{"formula": "HfRuGa", "sg": "P-62m, no. 189", "xc": "r2SCAN", "volume per atom [Å³/atom]": 16.1}
{"formula": "TaFe4Ir", "sg": "F-43m, no. 216", "xc": "r2SCAN", "shear modulus μ [GPa]": 94, "tensile modulus [GPa]": 244}
{"formula": "Cu2BeGeS4", "sg": "I-42m", "xc": "phonons at Γ and the response to a field (r²SCAN)", "low-frequency dielectric constant used as input to AMSET": 10.0, "effective polar phonon frequency in energy units [meV]": 49}
{"formula": "HoPd5As", "sg": "P4/mmm, no. 123", "xc": "r2SCAN", "formation energy [eV/atom]": -0.77}
{"formula": "Sr2CaMoO6", "sg": "P21/c", "xc": "r²SCAN+rVV10", "shear modulus μ [GPa]": 64, "tensile modulus [GPa]": 165}
{"formula": "HoY7O12", "sg": "I212121", "xc": "r2SCAN", "volume per atom [Å³/atom]": 14.9}
{"formula": "Mg2SnSiP4", "sg": "I-4, no. 82", "xc": "r²SCAN+rVV10", "bulk modulus K [GPa]": 72}
{"formula": "Sr3CaSi8(0001) surface", "sg": "R32, no. 155", "xc": "r2SCAN", "electron work function [eV]": 3.86}